formula & space group & system & theory & remark & semilocal electron affinity [eV] & semilocal ionisation energy [eV] & experiment \\
\hline
LaY7O12 & C2/c & (011) surface & DFT (r2SCAN) & - & 1.34 & 5.98 & - \\
YScN2 & R-3m & (10-14) surface & r²SCAN+rVV10 & - & 3.18 & 3.55 & - \\
Cs2Li2SeS & P21/m & (001) surface & DFT (r2SCAN) & about 0.4 eV more on a face of like energy & 0.13 & 3.12 & - \\
InGeAsO$_{6}$ & P321, trigonal & (11-21) face & r²SCAN+rVV10 & about 0.4 eV more on a face of like energy & 5.57 & 8.09 & - \\
Ba6BiAl(BO3)6 & P-3m1 & (10-12) surface & r²SCAN+rVV10 & the crystal distorts in a learned potential & 1.28 & 4.79 & - \\
AlTi$_{4}$Ge$_{2}$AsO$_{16}$ & Pmma, orthorhombic & (001) face & r²SCAN+rVV10 & - & 5.96 & 7.67 & - \\
Ho$_{2}$MgGeO$_{6}$ & Pca2$_{1}$, orthorhombic & (100) face & DFT (r2SCAN) & about 0.4 eV less on a face of like energy; 4f levels left out & 2.68 & 6.38 & - \\
Ba$_{2}$PbTeO$_{6}$ & C2/m, monoclinic & (31-1) face & r²SCAN+rVV10 & - & 2.90 & 5.24 & - \\
Ba$_{2}$Ca$_{2}$Cu$_{2}$Ga$_{2}$O$_{6}$SeS & Pmma, orthorhombic & (111) face & r²SCAN+rVV10 & about 0.5 eV less on a face of like energy; the crystal distorts in a learned potential & 2.91 & 3.91 & - \\
RbAu & F-43m, cubic & (110) face & r²SCAN+rVV10 & about 0.5 eV less on a face of like energy & 2.12 & 5.20 & - \\
chalcopyrite CuGaTe2 & I-42d & (110) surface & r²SCAN+rVV10 & - & 3.98 & 4.76 & - \\
Rb3BO3 & P21/c & (10-2) surface & DFT (r2SCAN) & - & -0.60 & 2.61 & - \\
Rb$_{2}$MgO$_{2}$ & I-42d, tetragonal & (100) face & DFT (r2SCAN) & from the mean of two faces 1.9 eV apart; a learned potential puts a cut that couldn't be used 0.20 J/m² lower; the crystal distorts in a learned potential & -0.02 & 2.39 & - \\
Zn2NiRe2TeO14 & P-3 & (0001) surface & r²SCAN+rVV10 & - & 7.73 & 9.28 & - \\
PdGaF$_{7}$ & C2/c, monoclinic & (010) face & r²SCAN+rVV10 & - & 9.24 & 9.96 & - \\
beta-PbO & Pbcm, orthorhombic & (100) face & r²SCAN+rVV10 & - & 2.49 & 4.89 & - \\
TlIn$_{2}$Ga$_{2}$O$_{6}$(AsO$_{4}$) & R-3, rhombohedral & (0001) face & r²SCAN+rVV10 & - & 8.76 & 10.28 & - \\
CsCl-type SrO & - & (110) face & r²SCAN+rVV10 & a learned potential puts a cut that couldn't be used 0.70 J/m² lower; the crystal distorts in a learned potential & 0.29 & 3.57 & SrO (Fm-3m): electron affinity 1 eV \\
ordered W$_{0.75}$Mo$_{0.25}$S$_{2}$ & P-6m2, hexagonal & (0001) face & r²SCAN+rVV10 & - & 4.37 & 5.31 & - \\
Ac$_{2}$S$_{3}$ & Pnma, orthorhombic & (100) face & DFT (r2SCAN) & - & 4.33 & 6.01 & - \\
Ti13W2O32 & C2 & (001) surface & r²SCAN+rVV10 & a learned potential puts a cut that couldn't be used 0.19 J/m² lower & 4.55 & 7.41 & - \\
SiAsS & P2221 & (010) surface & r²SCAN+rVV10 & - & 3.65 & 5.92 & - \\
Cd4Se3S & Pmn21 & (010) surface & r²SCAN+rVV10 & - & 4.82 & 6.07 & - \\
ordered CsGa$_{0.5}$Al$_{0.5}$Te$_{2}$ & C2, monoclinic & (010) face & r²SCAN+rVV10 & about 0.4 eV less on a face of like energy & 2.61 & 4.54 & - \\
CrNb$_{4}$V$_{2}$SiO$_{20}$ & P-4, tetragonal & (001) face & r²SCAN+rVV10 & - & 6.93 & 9.13 & - \\
ordered GeSe$_{0.875}$S$_{0.125}$ & P-1, triclinic & (001) face & r²SCAN+rVV10 & - & 3.80 & 4.89 & - \\
Bi$_{2}$OSe$_{2}$ & P4/nmm, tetragonal & (001) face & r²SCAN+rVV10 & - & 4.45 & 5.34 & - \\
Mg$_{3}$Sc$_{2}$Al$_{8}$Te$_{8}$S$_{10}$ & P-3m1, trigonal & (0001) face & r²SCAN+rVV10 & - & 5.12 & 7.30 & - \\
Hg(NO$_{3}$)I & Pnma, orthorhombic & (001) face & r²SCAN+rVV10 & - & 4.09 & 6.89 & - \\
ZnHfTa2O8 & P2 & (101) surface & DFT (r2SCAN) & a learned potential puts a cut that couldn't be used 0.22 J/m² lower & 3.38 & 7.72 & - \\
Li$_{2}$(NH$_{3}$)Te & P2$_{1}$/c, monoclinic & (001) face & r²SCAN+rVV10 & - & -0.45 & 2.55 & - \\
CsAl$_{3}$Sb$_{2}$Te$_{2}$ & P4$_{2}$/mmc, tetragonal & (001) face & r²SCAN+rVV10 & - & 0.35 & 1.69 & - \\